DFT results

- BaCoP2O7 (space group P-1, #2), phosphorus-site antimony (site 2 of 2), 1-in-8 replacement: PBEsol+DMFT largest long-lived d-shell local moment in the paramagnetic state 2.905 μ_B, maximum instantaneous local moment of a d shell 2.922 μ_B
- FeIr4ZnGa2 (space group P4/mmm, #123): PBEsol+DMFT largest long-lived d-shell local moment in the paramagnetic state 2.920 μ_B, maximum instantaneous local moment of a d shell 3.063 μ_B
- FePtNi6 (space group P-6m2): PBEsol+DMFT largest long-lived d-shell local moment in the paramagnetic state 2.754 μ_B, maximum instantaneous local moment of a d shell 2.916 μ_B
- Mn4AuC2As (space group P-6m2), (11-20) surface, 5.9 Å film: PBEsol+DMFT largest long-lived d-shell local moment in the paramagnetic state 3.515 μ_B, maximum instantaneous local moment of a d shell 3.687 μ_B
- D03 Fe3Ga, gallium-site lead, 1-in-8 replacement: PBEsol+DMFT largest long-lived d-shell local moment in the paramagnetic state 2.392 μ_B, maximum instantaneous local moment of a d shell 2.652 μ_B
- TiTaC (space group R3m), Hf substituting for Ta (site 1 of 2), 1 in 8: PBEsol+DMFT largest long-lived d-shell local moment in the paramagnetic state 0.114 μ_B, maximum instantaneous local moment of a d shell 1.562 μ_B
- InCrFBr2 (space group P4/mmm, #123), neutral chromium vacancy, supercell of 30 atoms: PBEsol+DMFT largest long-lived d-shell local moment in the paramagnetic state 3.823 μ_B, maximum instantaneous local moment of a d shell 3.879 μ_B
- Fe2Al3Si (space group Fd-3m, #227): PBEsol+DMFT largest long-lived d-shell local moment in the paramagnetic state 0.245 μ_B, maximum instantaneous local moment of a d shell 1.643 μ_B
- Ti4P5 (space group I4/m, #87): PBEsol+DMFT largest long-lived d-shell local moment in the paramagnetic state 0.074 μ_B, maximum instantaneous local moment of a d shell 1.562 μ_B, quasi-particle mass in units of the bare band mass 1.108
- TiGeO4 (space group I41/a): PBEsol+DMFT largest long-lived d-shell local moment in the paramagnetic state 0.000 μ_B, maximum instantaneous local moment of a d shell 1.157 μ_B
- CdMn2Br6 (space group C2/m, #12), two-dimensional crystal, 1 layer thick: PBEsol+DMFT largest long-lived d-shell local moment in the paramagnetic state 4.873 μ_B, maximum instantaneous local moment of a d shell 4.885 μ_B
- Y3CoNi2 (space group P4/mmm): PBEsol+DMFT largest long-lived d-shell local moment in the paramagnetic state 0.440 μ_B, maximum instantaneous local moment of a d shell 1.503 μ_B